Task: estimate the r²SCAN result for a neutral Ta vacancy (4-fold site) in Ta5B2P (Fmmm) (32-atom cell).
Answer: average outward relaxation of the first-neighbor shell around the defect 0.030 Å and largest displacement of a host atom 0.100 Å